TiReS4 [P-3m1], at 3 GPa by rev-vdW-DF2 → relative volume variation -6.219 %
CeCu2Si2 [I4/mmm], 8 GPa by r2SCAN → relative volume variation -5.527 %
YNi4B [P6/mmm], 5 GPa by r2SCAN → relative volume variation -2.701 %
carbon dioxide [Pbcn], 1.5 GPa by HSE06+D3 (remark: doubtful: two programs disagree under rVV10) → relative volume variation -12.76 %
Sn6Si3C [I-4m2], 4 GPa by r2SCAN → relative volume variation -5.436 %
GeSb6S10 [R-3m], 1 GPa by r²SCAN+rVV10 → relative volume variation -2.491 %
SnPt3S4Se4 [P3m1], at 0.5 GPa by r²SCAN+D3(BJ) → relative volume variation -1.795 %
Hf4Ru5Zn [P4/mmm], 5 GPa by r2SCAN → relative volume variation -2.282 %
chalcopyrite cadmium germanium diarsenide, 2 GPa by r2SCAN → relative volume variation -2.958 %
Pb2ZnSnTe4 [P4/mmm], 0.5 GPa by r2SCAN → relative volume variation -1.163 %
V2CrMo3Mn6 [I4mm], 1.5 GPa by r2SCAN → relative volume variation -0.532 %
HfTi2SnS8 [P3m1], 1 GPa by HSE06+D3 → relative volume variation -3.855 %